crystal & space group & theory & remark & energy relative to the composition-weighted average of TaHf$_{2}$S$_{4}$Se$_{2}$ and TaHf$_{2}$S$_{4}$Te$_{2}$ in their Cm forms [meV per atom] \\
\hline
TaHf$_{2}$S$_{4}$TeSe & #8 & HISS & doubtful: it includes the strain energy of another functional's geometry & -5.685 \\